First-principles data

aluminum nitride (AlN), silicon substitutional on aluminum paired with a titanium substitutional on aluminum (Si_Al–Ti_Al), -1 charge state, S = 3/2, symmetry close to C1
functional: DFT-HSE06
net spin on all the Al atoms: 0.58 electrons
net spin on all the N atoms: 0.53 electrons
net spin on all the Si atoms: 0.03 electrons
net spin on all the Ti atoms: 1.87 electrons

cubic ruthenium silicide (RuSi) [Pm-3m], vacancy-mediated migration of calcium, Si-site substitutional–vacancy pair, vacancy also on the Si site
functional: DFT-r2SCAN
Bader charge of Ca (in the lowest state): 1.11 e
magnetic moment of Ca (in the lowest state): 0 μB
relaxation volume (in the lowest state): 2.3 Å³
shortest Ca-Ru distance (in the lowest state): 2.65 Å
shortest Ca-Si distance (in the lowest state): 2.90 Å

hafnium zirconium oxide (HfZrO4) [Pc], tantalum substitutional on hafnium (Ta_Hf), total spin moment of 0 μB in the +1 charge state and 1 μB in the 0 charge state
functional: DD-r2SCAN
remark: such values missed their lab check
relaxation energy (charge +1, from the geometry of charge 0): 0.98 eV
Huang Rhys factor (charge +1, from the geometry of charge 0): 18
effective phonon energy (charge +1, along the +1/0 configuration coordinate): 49 meV
relaxation energy (charge 0, from the geometry of charge +1): 0.91 eV
Huang Rhys factor (charge 0, from the geometry of charge +1): 17
effective phonon energy (charge 0, along the +1/0 configuration coordinate): 47 meV

bare Co(0001), surface Co atom (bonded to 9 Co, and to Cl of the adsorbate; 0.1 Å above the adsorbate-free surface's top heavy atom; one of 4 alike) beside intact adsorbed TaCl5, coverage 1.19 per nm²
functional: RPBE ΔSCF on r2SCAN+rVV10 geometries
remark: its lab check passed, but had no case like this; its calibration, in a metal, may not carry over; about the mean of a spin-split line
core-level Co 2p3/2 binding energy (from the Fermi level, calibrated to one measured line): 778.07 eV

zinc telluride (ZnTe), zinc vacancy (V_Zn), total spin moment of 1 μB in the -1 charge state and 0 μB in the -2 charge state
functional: r2SCAN + one-dimensional multiphonon theory with HSE06 coupling
remark: depends on the cell's size; from an extrapolated curve; other routes probably dominate; such values missed their lab check badly, and real capture can be far faster
direct multiphonon capture cross-section at 300 K (hole capture at charge -2): 3.8e-17 cm²

amorphous InGaZnO4 generated with a cooling rate of 270 K/ps, O atom (neighbours In at 2.09 Å (which has 6 O), In at 2.10 Å (5 O), In at 2.30 Å (6 O)), quenched configuration 8, free of defects, after an energy-lowering rearrangement, broadening width 1 eV, measured ZnO peak used as the energy calibration standard
functional: LAK with a full core hole on r2SCAN geometries
remark: such values missed their lab check; a learned potential made the glass
onset of the O K-edge absorption (where the cross-section reaches 0.25 Mb): 530.99 eV
centroid of the O K-edge absorption (over 528 to 548 eV): 538.24 eV
peak energy of the O K-edge absorption (1st of 3 peaks): 532.8 eV
peak energy of the O K-edge absorption (2nd of 3 peaks): 537.7 eV
peak energy of the O K-edge absorption (3rd of 3 peaks): 543.6 eV

lattice diffusion of Br in Rh
functional: DFT-r2SCAN
remark: this method missed its lab check
energy of the substitutional Br above the most stable state of Br there: 0.00 eV
energy of the pair of substitutional Br and a vacancy on Rh sites above the most stable state of Br there: 0.70 eV

diffusion of the pair of substitutional Cu and a vacancy on Si sites along the (011) twin boundary in MnP-type NiSi
functional: RPBE
remark: not checked against measurements
migration barrier (along [01-1]): 1.27 eV

2H-MoSe2:F (P63/mmc, [F] = 6.7×10²⁰ cm⁻³, 2.08% of Se sites), bulk layered material, dopants in the neutral charge state, periodically repeated, pristine-host r2SCAN+rVV10 cell, Cs (m) point symmetry at the dopant site, without SOC
functional: LAK on r2SCAN+rVV10 geometries
remark: not checked against measurements; another form is close in energy, and other methods may prefer it
shift on doping of the lowest level into which the conduction band edge splits (majority spin): -0.041 eV
spectral weight of the lowest level into which the conduction band edge splits (majority spin): 35 %
shift on doping of the second-lowest level into which the conduction band edge splits (majority spin): 0.015 eV
spectral weight of the second-lowest level into which the conduction band edge splits (majority spin): 46 %

layered hexagonal ZnS alloyed with Ca (16.7% of the cation sublattice), flat layers imposed, fully relaxed, single Zn40Ca8S48 SQS
functional: DFT (LDA)
remark: not checked against measurements
lattice constant a: 4.032 Å
lattice constant c: 5.547 Å

a single W adatom on two layers of pseudomorphic Pt on Ru(0001)
functional: r2SCAN+rVV10
remark: this method missed its lab check on metal adatoms; probably depends on the cell's size; the added element's arrangement is assumed; one such structure, met by chance
adsorption energy from the free atom, once it has entered or rearranged the surface: -6.233 eV

Pd(111) (clean surface), O atom (bonded to Ru) of intact adsorbed RuO4, at a coverage of 0.95/nm²
functional: RPBE ΔSCF on r2SCAN+rVV10 geometries
remark: not checked against measurements; a charge-transfer final state, so the main line may lie higher
core-level O 1s binding-energy shift (relative to O bonded to Ru in gaseous RuO4, after adding the adsorbate-free surface's work function): -5.00 eV

cubic diamond (C), substitutional aluminum impurity paired with a substitutional silicon impurity (Al_C–Si_C), most stable geometry for each charge state
functional: DFT-HSE06
remark: the pair may not be bound
transition level above the valence band top at a hydrostatic volume change of -1.5% (+1/0): 2.818 eV
transition level above the valence band top at a hydrostatic volume change of +1.5% (+1/0): 2.594 eV
transition level above the valence band top at -2% biaxial strain in the (001) plane in the most favourable orientation (+1/0): 2.816 eV
transition level above the valence band top at +2% biaxial strain in the (001) plane in the most favourable orientation (+1/0): 2.187 eV
transition level above the valence band top at -1% strain under uniaxial stress along [110] in the most favourable orientation (+1/0): 2.764 eV
transition level above the valence band top at +1% strain under uniaxial stress along [110] in the most favourable orientation (+1/0): 2.619 eV

dissociative ionization of gaseous ZrCl3(OAc) by electron impact to give ZrCl3, rearranged OAc⁺ and 2 outgoing electrons
functional: CCSD(T)//ωB97X-D3(BJ)
remark: not checked against measurements
thermochemical threshold energy at 0 K: 13.09 eV

extra rhodium atom in amorphous SiO2 with an OH content of one group per six Si atoms, defect charge -1, EF at mid-gap, mean over cells (lowest-energy site in each)
functional: DFT-r2SCAN
remark: not checked against measurements; the glass is a bond-switching model; the glass settled further in some cells
solution energy (against bulk Rh): 4.54 eV
solution energy (against a free Rh atom): -0.86 eV

Si, substitutional platinum impurity paired with a substitutional selenium impurity (Pt_Si–Se_Si), charge +1, spin 1/2, about C1 symmetry, nucleus: Si with 4 Si at 2.35 to 2.36 Å, 5.97 Å from the atom with the most spin
functional: DFT-HSE06
remark: sensitive to the k-mesh; rough, as it's sensitive to the k-mesh; the isotropic part lacks core polarization
isotropic ²⁹Si hyperfine coupling a: -22.7 MHz
axial ²⁹Si hyperfine coupling b (A∥ = a + 2b): -3.57 MHz

In-Zn-O in the amorphous phase (In:Zn at. ratio 5:1), O atom (bonded to 3 In; to 4 In without the defect; 2.78 Å from the defect) at an O vacancy holding two H (charge 0; as two H on metals; the missing O was bonded to 2 In and 1 Zn; nearest metals Zn at 2.0 Å, In at 2.2 Å, In at 2.5 Å, Zn at 2.7 Å and In at 3.5 Å)
functional: DFT-r2SCAN
remark: such values missed their lab check; a learned potential made the glass; includes a lasting rearrangement of the glass
quadrupole coupling C_Q of ¹⁷O: 3.52 MHz
field-gradient asymmetry η: 0.64

amorphous In-Ga-Zn oxide (In:Ga:Zn = 3:2:1), O atom (bonded to 3 In and 1 Zn; 3.53 Å from the defect) at an O vacancy (charge +2; the missing O was bonded to 1 In, 1 Ga and 2 Zn; nearest metals Ga at 2.3 Å, Zn at 2.3 Å, Zn at 2.5 Å, In at 2.6 Å and Zn at 3.1 Å)
functional: LAK on r2SCAN geometries
remark: such values missed their lab check; a learned potential made the glass
quadrupole coupling C_Q of ¹⁷O: -3.06 MHz

low-density amorphous SiO2, reaction Si-O + NH3 → Si-NH2 + H-O of one molecule with one Si-O bond, in the reactant complex for cleavage of one typical Si–O bond (length 1.61 Å, Si–O–Si angle 146°, Si center bound to 4 O, departing O to 2 Si)
functional: r2SCAN+rVV10
remark: the glass is a bond-switching model; the starting state may be no true minimum
Bader charge of the attacked Si: 3.26 e
Bader charge of the leaving O: -1.64 e
Bader charge of the molecule's N: -1.19 e
Bader charge of the transferred H: 0.40 e

H2O adsorbate on Mo(321) precovered with acetylacetonate (acac) at an areal density of 1.8 nm⁻², 1.67 nm² cell, acac: acetylacetonate
functional: rev-vdW-DF2
remark: the layer has a lower arrangement that the search missed
shortest bond from adsorbate O to surface Mo: 2.27 Å
longest O-H bond length within the adsorbate: 1.01 Å

SiH2Cl2 adsorbed on GaN(0001), F-terminated at θ = 3/4 with respect to top Ga, non-dissociative adsorption, θ = 0.95 nm⁻²
functional: r2SCAN+rVV10
remark: the slab has an unscreened polarization field; at best metastable, as a reacted form is lower in r2SCAN+rVV10; a bond of the surface opens
net Bader charge on the adsorbate: 0.47 e
vacuum level shift on adsorption: 0.15 eV

AcBbA BcCaB to AcBbA CaAbC sliding transition in a bilayer of α-In2Se3-type In2S3 with the fourfold sides facing, out-of-plane pressure of 1 GPa, stacking labeled bottom to top, anions in uppercase
functional: rev-vdW-DF2
remark: not checked against measurements; a layer's own planes slip at some shifts, so it may keep its form only by symmetry; this method probably binds layers somewhat too strongly; a change to the β form may be easier than sliding
sliding barrier: 31.05 meV per unit cell
sliding barrier per area: 2.369 meV/Å²

gas-phase dissociative electron attachment e⁻ + AsMe2(tBu) → AsMe2 + tBu⁻
functional: CCSD(T)//ωB97X-D3(BJ)
remark: not checked against measurements
thermochemical threshold energy at 0 K: 2.54 eV

the gas-phase dissociative ionization e⁻ + SeMe(tBu) → SeMe⁺ + tBu + 2 e⁻
functional: ωB97M-V//ωB97X-D3(BJ)
remark: not checked against measurements
thermochemical threshold energy at 0 K: 11.27 eV

hydroxylated hexagonal La2O3(0001), with 10.0 OH per nm², reaction OH* + H2O2 → OOH* + H2O (surface group's replacement), 1.20 nm² cell
functional: rev-vdW-DF2//r2SCAN+rVV10
remark: not checked against measurements; the product isn't quite the equation's
reaction energy (from the separated reactants to the separated products): -0.37 eV
reaction energy (from the separated reactants to the adsorbed products, before desorption): -0.75 eV
desorption energy of the gaseous product: 0.38 eV

bare monoclinic HfO2(-111), O atom (bonded to C; one of 3 alike) of intact adsorbed dicobalt hexacarbonyl tert-butylacetylene, coverage 0.76 per nm²
functional: r2SCAN ΔSCF on r2SCAN+rVV10 geometries
remark: not checked against measurements; at best metastable, as a reacted form is lower; less sure, as electrons probably drifted into a level that the hole pulls down
core-level O 1s binding-energy shift (relative to O bonded to C in gaseous CCTBA): -1.27 eV
final-state (screening) part of the O 1s shift (relative to O bonded to C in gaseous CCTBA): -1.14 eV

Si–O bond cleavage in SiF3-OSiH3 (a cluster model of SiO2) by H3PO4 in aqueous solution, no further explicit waters, etchant at 1 mol/L, associative path
functional: ωB97M-V/SMD//B3LYP-D4
remark: this method missed its lab check; the change with temperature is unreliable
Gibbs energy barrier at 80 °C (largest rise from the reactants or any minimum reached first): 65.6 kJ/mol
log10 of the Eyring rate per bond in s⁻¹ (80 °C, 1 mol/L of etchant): 3.2
Gibbs energy barrier at 160 °C (largest rise from the reactants or any minimum reached first): 79.3 kJ/mol
log10 of the Eyring rate per bond in s⁻¹ (160 °C, 1 mol/L of etchant): 3.4

reaction Ir(cod)(Cp)* → Ir(Cp)* + cod* on Ir(211) precovered with 7.7 CO per nm², 1.82 nm² cell, cod: 1,5-cyclooctadiene
functional: RPBE//rev-vdW-DF2
remark: the barrier may be too high, as the path starts above the reactants' lowest state; the clean surface was searched harder than the layer; no saddle was found on the path; it binds differently on the clean surface; the clean surface's value is doubtful
energy of the proposed path's top less that on the clean surface, both relative to the gas: 4.73 eV

amorphous In-Ga-Zn oxide (In:Ga:Zn = 2:3:1), Zn atom (bonded to 4 O; 2.80 Å from the defect) at an O vacancy holding two H (charge +2; as one H on metal and a hydroxyl; the missing O was bonded to 1 In, 2 Ga and 1 Zn; nearest metals Ga at 1.8 Å, Ga at 2.3 Å, In at 2.4 Å, Zn at 2.8 Å and Ga at 3.4 Å)
functional: DFT-r2SCAN
remark: such values missed their lab check; a learned potential made the glass
quadrupole coupling C_Q of ⁶⁷Zn: 37.2 MHz
field-gradient asymmetry η: 0.74

indium phosphide (InP), carbon substitutional on phosphorus paired with a cadmium substitutional on indium (C_P–Cd_In), charge -1, spin 1/2, about C3v symmetry, nucleus: P with 3 In at 2.53 to 2.55 Å and 1 Cd at 2.56 Å, 4.3 Å from the atom with the most spin, mean of 3 alike
functional: PBEsol on HSE06 geometries
remark: the isotropic part lacks core polarization; in a test radical the isotropic part was over 25% off the all-electron value
isotropic ³¹P hyperfine coupling a: 8.91 MHz
axial ³¹P hyperfine coupling b (A∥ = a + 2b): 10.2 MHz

reaction SiH4* + I* → SiH3* + HI* on Si-terminated NbSi2(10-12) precovered with 5.2 I per nm², simulation cell of 1.53 nm² in the surface plane
functional: optB88-vdW//rev-vdW-DF2
remark: not checked against measurements; the layer rearranges into a higher form than its reference, and a lower one may exist; an adsorbed state may be short-lived
reaction energy (each species adsorbed separately): 0.52 eV

gas-phase dissociative ionization e⁻ + MoCl4(thf)2 → MoCl4(thf)⁺ + THF + 2 e⁻, thf: tetrahydrofuran
functional: PBE0-D3(BJ)//ωB97X-D3(BJ)
remark: not checked against measurements
thermochemical threshold energy at 0 K: 8.66 eV